a Ga dangling bond (backed by three N) with Ge in place of the Ga near the interface of SiO2 on the polar faces of Al0.25Ga0.75N, 0.5 Å into the Al0.25Ga0.75N from interface 1, the metal face, (0001), of Al0.25Ga0.75N against SiO2 / r²SCAN (remark: one site in one model; includes a wider rearrangement of the stack; not checked against measurements) / passivation reaction energy (negative if exothermic) exchanging atoms with Ge and α-Ga (Fermi level at mid-gap of Al0.25Ga0.75N): 0.93 eV